crystal  space group  functional  ρ_ph(300 K) along the highest-conductivity axis, with SOC [μΩ·cm]  ratio of the largest to the smallest principal resistivity with spin-orbit coupling (SOC)  phonon contribution to the resistivity at 77 K (Ziman formula, spin-orbit effects included) [μΩ·cm]  relative temperature coefficient of the electron-phonon resistivity, d(ln ρ)/dT, at 300 K with spin-orbit coupling (SOC) [% per K]  Drude relaxation time at 300 K with spin-orbit coupling [fs]  unscreened plasma energy ħω_p (PBEsol, spin-orbit interaction included) [eV]
MoTaSe2S2  P-6m2  DFT (PBEsol)  126.01  3.24  28.68  0.363  6.0  2.23
intermetallic GaPbBi  I4mm  DFT (PBEsol)  42.66  1.70  12.09  0.336  1.7  7.52